{"compound": "triclinic BaSr5V2O8(AsO4)2", "space_group": "#2", "method": "HSE06", "calculated band gap [eV]": 5.52}
{"compound": "tetragonal Mo2O3(AsO4)2", "space_group": "#85", "method": "HSE06", "calculated band gap [eV]": 3.45}
{"compound": "tetragonal NaYRu3Si3", "space_group": "#129", "method": "r2SCAN", "density [g/cm³]": 5.91, "energy above competing phases [meV/atom]": 20, "cohesive energy [eV/atom]": 5.51, "states at Fermi level [per eV per atom]": 0.24}
{"compound": "GeAsS3Cl", "space_group": "P-3", "method": "HSE06+D3", "volume [Å³/atom]": 24.5}